An In atom (bonded to 5 O; 2.68 Å from the defect) at two interstitial H from a split H2 (charge 0; as one H on metal and a hydroxyl; the metals nearest to either H are Zn at 1.7 Å, Zn at 1.8 Å, Ga at 2.3 Å, Zn at 2.5 Å and In at 2.7 Å) in amorphous In-Ga-Zn oxide (In:Ga:Zn = 1:3:6) was studied in DFT (r2SCAN) (remark: such values missed their lab check, which had only other elements; a learned potential made the glass), where its C_Q(¹¹⁵In) equals -196 MHz and its η<sub>Q</sub> equals 0.82.
Within DFT (r2SCAN), the N<sub>S</sub>-Nb<sub>W</sub> complex in tungstenite (WS<sub>2</sub>) in P6<sub>3</sub>/mmc (2H polytype, at the measured lattice, charge 0, atom: W with 1 N at 2.00 Å and 5 S at 2.40 to 2.43 Å, 2.0 Å from the defect) is found to have a net Bader charge on W in the ground state of 1.53 e and a shift in the QTAIM atomic charge of W from its value in the defect-free crystal of 0.15 e.
V<sub>Nb</sub><sup>×</sup> in hexagonal NbB<sub>2</sub> in P6/mmm (reference state for the removed atom: pure Nb) was studied in DFT (r2SCAN) (remark: not checked against measurements; the real crystal is probably full of vacancies, unlike this ideal one), where its defect formation energy equals 1.34 eV.
the reaction HCOOH* → HCO* + OH* on Rh(111) precovered with 3.0 PF3 per nm² (1.01 nm² cell) was studied in RPBE//rev-vdW-DF2 (remark: the barrier may be too high, as the path starts above the reactants' lowest state; the clean surface's value is doubtful), where its transition-state energy relative to that on the clean surface, both referenced to the gas phase equals 0.19 eV.
Within HSE06//r²SCAN+rVV10, the removal of one surface atom as WO2Br2(g) on Br-substituted m-WO<sub>3</sub>(001), initially bare, with 0.9 O per nm² removed and 2 Br added for each (surface unit cell of 1.08 nm²) (remark: not checked against measurements; an upper bound) is found to have a removal energy at the easiest site found, with any ligands taken from the surface of 2.56 eV.
Within hybrid DFT (HSE06), an Al vacancy near the interface of SiO<sub>2</sub> on polar Al<sub>0.25</sub>Ga<sub>0.75</sub>N surfaces (d = 5.9 Å from interface 1 on the Al<sub>0.25</sub>Ga<sub>0.75</sub>N side, metal-polar Al<sub>0.25</sub>Ga<sub>0.75</sub>N (0001) contacting SiO<sub>2</sub>, 4×N coordination) (remark: one site in one model; shallow levels aren't counted; the defect moves or rebonds away from this site; includes a wider rearrangement of the stack; a broken-symmetry spin state) is found to have a stable charge state q at E<sub>F</sub> = E<sub>V</sub> (Al<sub>0.25</sub>Ga<sub>0.75</sub>N) of 4 e and a favored charge state under n-type-limit conditions, E<sub>F</sub> = E<sub>C</sub> of Al<sub>0.25</sub>Ga<sub>0.75</sub>N of -3 e.
Within RPBE + dilute-defect thermodynamics, MoSi2 in I4/mmm (0.2 at.% excess Mo) (remark: the same calculation in r2SCAN missed its lab check on diffusion in compounds; a lower path may exist; may not be converged with the cell's size) is found to have a Q<sub>eff</sub>(V_Mo, ⟂ c, 300 °C) = E<sub>f</sub> + E<sub>m</sub> of 9.99 eV, an apparent basal-plane diffusion activation energy at 300 °C, Si antisite–vacancy complex mechanism, formation plus migration of 15.83 eV, an effective activation energy for divacancy-mediated diffusion in the basal plane at 300 °C (formation + migration) of 8.57 eV and an in-plane (basal) effective diffusion activation energy for interstitial Mo at 300 °C, sum of formation and migration energies of 6.81 eV.
Within rev-vdW-DF2, AlH<sub>2</sub>(CH<sub>3</sub>)(ads) → AlH(CH<sub>3</sub>)(ads) + H(ads) on RuAl(110) with mixed Al/Ru termination (remark: this method puts whole depositions too far uphill; a bond is so stretched that an adsorbate may be little more than its pieces) is found to have a reaction energy with each species adsorbed separately of 0.02 eV.
Within HSE06 + one-dimensional multiphonon theory, Fe<sub>Ti</sub> in rutile TiO<sub>2</sub> (spin-polarized, total moment 3 μB at charge state +1 and 4 μB at charge state 0) (remark: one charge is never the lowest (negative U); the spin is unsure; a lower electronic state was found; depends on the cell's size; from an extrapolated curve; other routes probably dominate; such values missed their lab check badly, and real capture can be far faster) is found to have a direct MPE electron capture cross section at room temperature (initial charge +1) of 3.5e-22 cm², a direct MPE electron capture cross section at 150 K (initial charge +1) of 3.2e-23 cm², a direct MPE electron capture cross section at 450 K (initial charge +1) of 3.1e-21 cm², an electron trapping coefficient at room temperature via direct multiphonon emission, trap charge state +1 prior to capture of 4.3e-15 cm³/s and an apparent activation energy for thermally activated electron capture, from σ<sub>n</sub>(T) near 300 K, capture at charge +1 of 0.13 eV.
The F<sub>C</sub>-N<sub>C</sub> complex in 4H-SiC in P6<sub>3</sub>mc (4H polytype, charge -1, C1 symmetry, atom: the defect's N, with 3 Si as neighbours) was studied in DFT (r2SCAN), where its highest local vibrational mode (LVM) frequency with only this atom allowed to move equals 822 cm^-1, its middle principal Einstein frequency of the atom with the rest of the lattice held fixed equals 711 cm^-1 and its lowest vibrational wavenumber from the single-atom partial Hessian (all other atoms frozen) equals 504 cm^-1.
an extra Mo atom in amorphous Hf2Si2O5N2 (charge +4, Fermi level at mid-gap, mean over cells' lowest sites) was studied in HSE06 on r²SCAN geometries (remark: not checked against measurements; a learned potential made the glass), where its E<sub>sol</sub> (ref. free Mo atom) equals -2.38 eV.
Within PBEsol on HSE06 geometries, Ga on Al's site next to O on N's site in wurtzite AlN in P63mc (charge 0, spin 1/2, about Cs symmetry, nucleus: Al with 4 N at 1.89 to 1.90 Å, 5.34 Å from the atom with the most spin, mean of 2 alike) (remark: this charge is never the stable one) is found to have a ²⁷Al quadrupolar coupling constant of 1.41 MHz and a spin-up minus spin-down electron count in the atom's Voronoi cell of 0.004 electrons.
Within LAK on r²SCAN geometries, a Ga atom (bonded to 5 O at 1.90 to 1.96 Å) (the higher in coupling of 2 such) in amorphous oxide of Ga and Zn in the atomic ratio 5:1 (undefected host, quenched structure no. 4) (remark: such values missed their lab check; a learned potential made the glass) is found to have a ⁷¹Ga quadrupole coupling constant (C_Q) of 19.4 MHz.
Within HSE06+D3(BJ), an O vacancy with added H near the interface of amorphous Al2O3 on SnO(001) (2.7 Å into the SnO from interface 1) (remark: one site in one model; the passivant doesn't stay bonded at the defect) is found to have a net magnetic moment (spin only) in charge state +1 of 0.00 Bohr magnetons, a length of the shortest bond formed by the H atom, with O, charge state +1 of 0.968 angstrom and a q<sub>IAO</sub>(H), charge state +1 of 0.39 e.
The Sr<sub>Zr</sub>-Ta<sub>Zr</sub> complex in monoclinic ZrO<sub>2</sub> in P2<sub>1</sub>/c (q = 0, S = 1/2, approximately C1 symmetry) was studied in DD-PBE0 on HSE06 geometries (remark: this charge is never the stable one), where its total spin-up minus spin-down population of the O atoms equals 1.01 electrons, its total spin-up minus spin-down population of the Sr atoms equals 0.02 electrons, its total spin-up minus spin-down population of the Ta atoms equals 0.00 electrons and its total spin-up minus spin-down population of the Zr atoms equals -0.03 electrons.
Within DFT (PBEsol), the band of the antisymmetric deformation of CH3 bonded to Ru (mixed with the antisymmetric deformation of CH3 bonded to In; 2 modes per cell) at the reacting site after the step InMe3 → InMe2* + Me* on (2×2)-O/Ru(0001), 0.25 ML in hcp hollow sites (1.0 nm² supercell) (remark: not checked against measurements; another conformer than in r2SCAN+rVV10; the product may have lower forms) is found to have an out-of-plane IR intensity per cell of 0.0 km/mol.
A surface Ta atom (bonded to 4 N, and to Se of the adsorbate; 0.6 Å below the adsorbate-free surface's top heavy atom) beside reacted H2Se (split into HSe (on Ta) and H (on N)) on clean c-TaN(100) with a distorted structure (coverage 0.65 × 10¹⁴ cm⁻²) was studied in RPBE ΔSCF on r²SCAN+rVV10 geometries (remark: its lab check passed, but had no case like this; the thin slab distorts; the surface is metastable, as it has a lower form; the slab is probably too thin, so it may be 0.4 eV off; other products may be lower), where its ΔE<sub>B</sub>(Ta 4f7/2) relative to the substrate line equals -0.62 eV.
Within DFT (PBEsol), the band of the C-H stretch of CH3 bonded to N (mixed with the antisymmetric C-H stretch of CH3 bonded to N; the higher in wavenumber of 2 such; 2 modes per cell) at the reacting site before the step N-Hf(NH2)(NMe2)2* + NH3 → N-Hf(NH2)2(NMe2)* + HNMe2 (earlier: Hf(NMe2)4 binds at N-H and loses NMe2 as HNMe2, then NH3 replaces the grafted group's NMe2 with NH2, releasing HNMe2) on β-phase Si<sub>3</sub>N<sub>4</sub> (0001) surface with areal densities of 6.0 NH<sub>2</sub>/nm² and 6.0 NH/nm² (1.5 nm² supercell) (remark: such values missed their lab check in r2SCAN+rVV10) is found to have an intensity-weighted average harmonic wavenumber of 3003 cm^-1.
Within G0W0@ωB97X-D3(BJ)//ωB97X-D3(BJ), gaseous In(OH)2 (name: dihydroxoindium) (remark: not checked against measurements) is found to have a binding energy of the occupied level numbered 7 from the HOMO, degenerate sets counted once of 15.1 eV, a binding energy of the occupied level numbered 8 from the HOMO, degenerate sets counted once of 16.3 eV, a binding energy of the occupied level numbered 9 from the HOMO, degenerate sets counted once of 24.8 eV, a binding energy of the occupied level numbered 10 from the HOMO, degenerate sets counted once of 25.1 eV and a binding energy of the occupied level numbered 11 from the HOMO, degenerate sets counted once of 29.8 eV.
NH<sub>2</sub>NH on CH<sub>2</sub>CHCH<sub>2</sub>-precovered Mo(321) (2.7 CH<sub>2</sub>CHCH<sub>2</sub>/nm²) (1.11 nm² surface supercell) was studied in optB88-vdW//rev-vdW-DF2 (remark: the same calculation in rev-vdW-DF2 missed its lab check on clean surfaces), where its energy of formation from NH<sub>3</sub>(g) and H<sub>2</sub>(g) equals 0.32 eV and its ΔΔE_ads vs. clean surface (positive = weaker binding) equals 0.68 eV.
Ar at a vacancy trap on the Ir sublattice of cubic AlIr in Pm-3m (Ar adjacent to 8 Al and 6 Ir) was studied in DFT (r2SCAN) (remark: the real crystal is probably full of vacancies, unlike this ideal one), where its Ar vibrational energy ħω (lowest of three modes, frozen host lattice) equals 26 meV, its intermediate ħω of the three localized Ar modes in a rigid host lattice equals 26 meV and its highest vibrational mode energy ħω of Ar (host atoms fixed) equals 26 meV.
Within DFT (PBEsol), F at a Σ = 5 (001) twist boundary in fcc Cu (0.64 nm² per solute atom) (remark: the same calculation in r2SCAN missed its lab check) is found to have a segregation energy at the most stable site, relative to a substitutional site in bulk Cu (negative = favorable segregation) of -0.69 eV.
SiBr<sub>2</sub>(ads) on HfSi(210) (Si-term., b < c < a) was studied in detailed balance with unit sticking on RPBE//rev-vdW-DF2 (remark: the same calculation in rev-vdW-DF2 missed its lab check on binding energies; some starts fell apart, so it may be short-lived), where its log10 of the rate constant for desorption in s⁻¹ at 200 °C equals -2.0, its log10 of the rate constant for desorption in s⁻¹ at 300 °C equals 1.2 and its log10 of the rate constant for desorption in s⁻¹ at 400 °C equals 3.5.
Within RPBE on r²SCAN geometries, an extra Ga atom in amorphous TaB2 (relaxed from the largest voids, mean over sites) (remark: not checked against measurements; a learned potential made the glass; an estimate, as the glass settled further at some sites) is found to have a solution energy relative to bulk Ga of 1.45 eV.